Calculated properties

ferroelectric orthorhombic HfO₂, scandium replacing hafnium next to silicon replacing hafnium, charge 0, spin 1/2, about C1 symmetry, nucleus: Sc with 7 O at 2.03 to 2.57 Å, part of the defect, 2.57 Å from the atom with the most spin by DFT-HSE06 (remark: a lower, rearranged state exists; the electron may be partly the host's own) => atomic spin population (Voronoi partitioning) -0.002 electrons, d contribution to the site's PAW-sphere spin magnetisation -0.002 electrons
4H-SiC (space group P6₃mc), chlorine replacing carbon next to phosphorus replacing carbon, 4H polytype, charge -1, spin 1/2, on the hexagonal site of C and the quasi-cubic site of C, about C1 symmetry, nucleus: Si with 4 C at 1.88 to 1.89 Å, 2.68 Å from the atom with the most spin by DD-PBE0 on HSE06 geometries (remark: probably depends on the cell's size) => atomic spin population (Voronoi partitioning) 0.057 electrons
bixbyite Y₂O₃, zirconium replacing yttrium next to an oxygen self-interstitial, charge 0, spin 1/2, on the Y site with 6 O at a mean 2.28 Å, about C1 symmetry, nucleus: Y with 6 O at 2.25 to 2.30 Å, 4.15 Å from the atom with the most spin by r²SCAN on HSE06 geometries (remark: this charge is never the stable one) => atomic spin population (Voronoi partitioning) 0.004 electrons
β-Si3N4 (space group P63/m), vanadium (V, which isn't a vacancy) on Si's site, charge -2, spin 3/2, about Cs symmetry, nucleus: Si with 4 N at 1.63 to 1.76 Å, 2.95 Å from the atom with the most spin, mean of 2 alike by PBEsol on HSE06 geometries => atomic spin population (Voronoi partitioning) 0.050 electrons
monoclinic ZrO2 (space group P21/c), C on O's site next to Nb on Zr's site, charge 0, spin 1/2, on the O site with 4 Zr at a mean 2.21 Å, about C1 symmetry, nucleus: Nb with 6 O at 1.94 to 2.33 Å and 1 C at 2.01 Å, part of the defect, 2.01 Å from the atom with the most spin by r²SCAN on HSE06 geometries (remark: this charge is never the stable one) => atomic spin population (Voronoi partitioning) -0.011 electrons
β-Ga₂O₃ (space group C2/m), titanium replacing gallium next to an oxygen self-interstitial, charge 0, spin 1/2, on the Ga site with 6 O at a mean 2.00 Å, about C1 symmetry, nucleus: Ti with 7 O at 1.92 to 2.22 Å, part of the defect, 1.93 Å from the atom with the most spin by DFT-HSE06 (remark: this charge is never the stable one) => atomic spin population (Voronoi partitioning) -0.027 electrons, Ns↑ − Ns↓ in the atom's PAW sphere -0.002 electrons, PAW-sphere p spin population of the atom -0.002 electrons, d contribution to the site's PAW-sphere spin magnetisation -0.026 electrons
ordered Hf₀.₅Zr₀.₅O₂ (space group Pc), aluminum replacing hafnium next to tantalum replacing hafnium, polar orthorhombic phase, Hf and Zr in alternate (001) planes, charge -1, spin 1/2, about C1 symmetry, nucleus: Hf with 7 O at 2.04 to 2.26 Å, 3.78 Å from the atom with the most spin by DD-PBE0 on HSE06 geometries => atomic spin population (Voronoi partitioning) 0.005 electrons
As1 Ga1, platinum replacing gallium, charge +1, spin 1, about Cs symmetry, nucleus: As with 4 Ga at 2.45 to 2.46 Å, 6.16 Å from the atom with the most spin, mean of 2 alike by DD-PBE0 on HSE06 geometries (remark: the ground state is unsure; sensitive to the k-mesh) => atomic spin population (Voronoi partitioning) 0.026 electrons